Calculated properties

Mo9W2 [C2/m] by SevenNet-l3i5 (machine-learned potential) → lowest zone-center optical phonon frequency (negative if imaginary) 54.19 cm⁻¹
IrTiO4 [I41md], (110) slab, 4.6 Å film by DFT-LDA → D(E) averaged from about 0.2 eV below to about 0.2 eV above EF 0.808 states/eV per atom
Bi2O2Se [I4/mmm], Ru substituting for Bi, 10% Ru by AM05 → total magnetic moment per cell 1 μ_B, highest spin moment of any atom 0.690 μ_B
Cu3Ti3S8 [R-3m] by DFT (PBEsol) → bulk modulus K 101 GPa